DFT results

crystal & space group & case & method & result \\
\hline
(1 0 0) Mo$_3$CuS$_4$ surface & No. 2 & top layer S, then Cu & r2SCAN meta-GGA & work function 5.17 eV \\
Ta$_{0.5}$W$_{0.5}$Se$_2$ & No. 194 & random substitutional alloy & r2SCAN+rVV10 & formation energy -0.77 eV/atom \\
La$_2$Te$_5$O$_{13}$ & No. 2 & - & r2SCAN+rVV10 & exfoliation energy 38.9 meV/Å²; exfoliation energy 60 meV/atom; layer ionisation energy 5.95 eV \\
LiTaO3 & Pnma & - & r2SCAN with HSE06 band edges & n type limit below conduction band -0.25 eV \\
BaGe$_2$P$_2$ & No. 105 & neutral phosphorus vacancy, P-rich & r2SCAN meta-GGA & formation energy 1.81 eV \\
(0001) NiY$_2$As$_2$ surface & No. 194 & top layer half a layer of Y, then As & r2SCAN meta-GGA & work function 1.94 eV \\
Sm5Ir2 & C2/c & (001) surface, ending in half a plane of Sm over Sm and SmIr & r2SCAN meta-GGA & work function 2.70 eV \\
(1 0 0) Cu$_2$Ba$_2$O$_3$ surface & No. 12 & top layer O, then Ba & r2SCAN meta-GGA & outer atoms move out from slab middle (O) -0.17 Å \\